Calculated properties

An oxygen–hafnium divacancy in monoclinic HfO2 was studied in DFT-HSE06 (remark: v_Hf–v_O(-4) may not be converged; v_Hf(-4) may not be converged), where its E_bind (EF at the CBM, positive if bound) equals -0.10 eV.